{"compound": "a Si vacancy near the interface of Si4O5N2 on Si(001)", "system": "0.6 Å into the Si from interface 2, at a site bonded to 2 O + 2 Si", "method": "HISS", "remark": "one site in one model; one charge is only metastable; includes a wider rearrangement of the stack; its rebonding leaves an atom further out short of a bond; the same calculation in HSE06 missed its lab check", "(+2/0) charge transition level above the Si VBM [eV]": -0.09}
{"compound": "interstitial O near the interface of SiO2 on the polar faces of 4H-SiC", "system": "7.2 Å deep on the 4H-SiC side of interface 1, Si-face 4H-SiC(0001)/SiO2, 1 C + 2 Si bonds at q = +2, 4 Si bonds at q = -2", "method": "DFT (r2SCAN)", "remark": "one site in one model; the same calculation in HSE06 missed its lab check", "effective correlation energy U for defect charge q = -1 [eV]": -2.90}
{"compound": "silicon (111) surface terminated with one OH group per outermost atom", "system": "band of the antisymmetric deformation of CH3 bonded to Si (6 modes per cell) at the reacting site after the step O-H* + SiMe3(NMe2) → O-SiMe3* + HNMe2, A_cell = 1.2 nm²", "method": "rev-vdW-DF2", "remark": "an idealized termination; the product may have lower forms", "intensity-weighted average harmonic wavenumber [cm-1]": 1420}
{"compound": "individual Pd atom on the (0001) surface of Ti", "system": "non-reacted adsorption configuration", "method": "DFT (PBEsol)", "remark": "the same calculation in r2SCAN+rVV10 missed its lab check; the program warned about an electronic state; the slab's magnetism may be an artefact", "adatom adsorption energy vs. free atom, sign chosen so that positive means bound [eV]": 5.44}
{"compound": "HfO2", "space_group": "Pca21", "system": "F on O's site next to Y on Hf's site, charge +1, spin 1/2, on the O site with 3 Hf at a mean 2.10 Å, about C1 symmetry, nucleus: Hf with 7 O at 2.09 to 2.23 Å, 2.12 Å from the atom with the most spin", "method": "hybrid DFT (HSE06)", "remark": "the electron may be partly the host's own", "Voronoi spin population of the atom [electrons]": -0.010, "atomic s spin population ρs (PAW sphere) [electrons]": -0.001, "site-projected net spin of p character (PAW sphere) [electrons]": -0.001, "atomic d spin population ρd (PAW sphere) [electrons]": -0.010}
{"compound": "hexagonal SiC", "space_group": "P63mc", "system": "Ge_Si at the Si core of the basal-plane 90° Shockley partial dislocation, 4H polytype, Burgers vector 1/3⟨1-100⟩, line along ⟨11-20⟩, glide plane (0001), core structure: glide set, with the double-period reconstruction, one defect per 12.3 Å of line", "method": "HSE06 on r2SCAN geometries", "remark": "the same calculation in r2SCAN missed its lab check in Si", "defect–dislocation interaction energy at defect charge q = 0, with attraction counted as positive [eV]": 0.26}
{"compound": "cubic Y2O3", "space_group": "Ia-3", "system": "Sc on Y's site, on the Y site with 6 O neighbours at a mean 2.28 Å, net spin 1 μB at charge +1 and 0 μB at charge 0", "method": "hybrid DFT (HSE06)", "remark": "from an extrapolated curve; such values missed their lab check", "E_rel (q = +1, from the q = 0 geometry) [eV]": 1.00, "Huang–Rhys factor in charge state +1, starting from the geometry of charge state 0": 28}
{"compound": "clean MgO(100)", "system": "ordered monolayer of the sulfonic acid C6H6O3S (R-SO3H → RSO3* + H*, R = phenyl, H* on a surface anion), areal density 3.79 nm⁻², 2-molecule supercell", "method": "rev-vdW-DF2", "remark": "not checked against measurements", "energy of reaction per attached molecule starting from the unfunctionalised substrate and the gas (negative if downhill) [eV]": -2.32, "energy change per unit area on reaction of the gas with the uncoated surface (negative if energy is released) [eV/nm²]": -8.8}
{"compound": "gallium arsenide (GaAs)", "system": "Au dopant on a Ga site, charge q = 0, 2S = 2, n_def = 1×10²⁰ cm⁻³", "method": "r2SCAN + T-matrix and Boltzmann transport", "remark": "this method missed its lab check; leaves out scattering by the defect's spin or reorientation; rough, as its electronic state depends on the k-points; sensitive to a small gap between the defect's levels", "relative lowering of the 300 K lattice thermal conductivity [%]": 60, "added lattice thermal resistivity Δ(1/κL) at 300 K [m K/kW]": 36}
{"compound": "non-crystalline In-Ga oxide of metal composition In:Ga = 3:1", "system": "O atom (bonded to 2 In and 1 Ga; 2.87 Å from the defect) at interstitial H (charge -1; as H on metal; nearest metals Ga at 1.6 Å, In at 2.4 Å, In at 3.1 Å, In at 3.3 Å and Ga at 3.6 Å)", "method": "DFT (r2SCAN)", "remark": "such values missed their lab check; a learned potential made the glass; usually not the lowest form at this charge; includes a lasting rearrangement of the glass", "¹⁷O quadrupolar coupling constant C_Q [MHz]": 3.48, "quadrupolar asymmetry": 0.62}
{"compound": "hafnium zirconium oxide (HfZrO4)", "space_group": "P-1", "system": "Pd dopant on a Zr site, chemically ordered alloy", "method": "hybrid DFT (HSE06)", "minimum Pd–O interatomic distance in charge state 0 [Å]": 1.93, "Pd off-site displacement, q = 0 [Å]": 0.29, "minimum Pd–O interatomic distance in charge state -1 [Å]": 1.96, "Pd off-site displacement, q = -1 [Å]": 0.30, "minimum Pd–O interatomic distance in charge state -2 [Å]": 1.96, "Pd off-site displacement, q = -2 [Å]": 0.79}
{"compound": "Si0.5Ge0.5(100)-(2×1), with one Cl on each dimer atom", "system": "Ru atom (in O3Ru; bonded to 3 O, and to Ge of the surface) of reacted RuO4 (split into O2Ru (on Ge and Si), O (on Ge and Si) and O (on Si)), coverage 0.82 per nm²", "method": "r2SCAN on r2SCAN+rVV10 geometries", "remark": "one random arrangement of the alloy; other products may be lower", "Bader atomic charge q(Ru) in the electronic ground state [e]": 1.08}